We ran r2SCAN+D4 on Al1 S1 Si2 (P3̄m1) and found that its heat of formation is -0.50 eV atom⁻¹.
We ran r2SCAN on Ga1 Li1 Pd1 (P3m1) and found that its heat of formation is -0.57 eV atom⁻¹.
We ran r2SCAN+U on CrV(BO3)2 (R-3) and found that its heat of formation is -2.60 eV atom⁻¹.
When Ti5CN4 (I4/m) is calculated with r2SCAN, the heat of formation is -1.77 eV atom⁻¹.
When ScTiB4 (Pmmm) is calculated with r2SCAN, the heat of formation is -1.00 eV atom⁻¹.
When Au1 Hg1 Te5 (R3m) is calculated with r2SCAN+rVV10, the heat of formation is 0.01 eV atom⁻¹.
We ran HSE06 on Ni2 Sc2 Sn1 Te1 (P4̄m2) and found that its heat of formation is -0.93 eV atom⁻¹.
When Ag1 Au1 Na4 (P4/mcc) is calculated with r2SCAN, the heat of formation is -0.15 eV atom⁻¹.